Calculations on orthorhombic Co2AlO4 in Imma, orthorhombic with r²SCAN+U yield a modulus of elasticity in shear of 94 GPa and a Young modulus of 246 GPa. Calculations on the (010) surface of triclinic Ca16NiSi7O32 in P1, triclinic with DFT (r2SCAN) yield a surface formation energy of 0.99 J m⁻². With r²SCAN+rVV10, we obtain for monoclinic AuB26N27 in Cm, monoclinic a volumetric mass density of 2.83 g cm⁻³, an E_compound − E_competing phases of 131 meV/atom and a cohesive energy per atom of 6.73 eV per atom. With the study of adsorption in HSE06+D4 (starting from r²SCAN's structures), we obtain for the (001) surface of orthorhombic Sr2Pd3Sb3 in Immm, orthorhombic a ΔE_ads(CO) at the HSE06-D4 level of -0.48 eV. Calculations on orthorhombic KNaAg2GeS4 in F222, orthorhombic with r²SCAN+rVV10 yield a magnetization M of 0.00 μB/atom. Calculations on Zr5CrSb2 in I4/mcm with DFT-PBEsol yield a modulus of elasticity in shear of 52 GPa and a Young modulus of 136 GPa. Calculations on monoclinic InSbSe in Pm, monoclinic with hybrid DFT (HSE06) yield a theoretical smallest valence-to-conduction band separation at the same k-point of 1.73 eV and a theoretical energy gap including spin-orbit interaction of 1.15 eV. With DFT (r2SCAN), we obtain for Pd23SnSb12Te12 in R3 a volumetric mass density of 8.90 g cm⁻³, an E_compound − E_competing phases of 39 meV/atom, a cohesive energy per atom of 3.60 eV per atom and a total DOS at the Fermi energy of 0.42 per eV per atom. Calculations on monoclinic BaTi(PO4)2 in C2/m, monoclinic with hybrid DFT (HSE06) yield a theoretical smallest valence-to-conduction band separation at the same k-point of 4.50 eV. Calculations on the (102) surface of Cu2BeGeSe4 in I-42m with r²SCAN+rVV10 yield a depth of the conduction band minimum below the vacuum level in semilocal DFT of 4.82 eV and a semilocal IP of 5.01 eV. Calculations on CeRhIn5 in P4/mmm with DFT (r2SCAN) yield a volume of 23.6 A^3/atom. Calculations on the (100) surface of tetragonal Hg2SnSe4 in I-4, tetragonal with r²SCAN+rVV10 yield a surface formation energy of 0.55 J m⁻².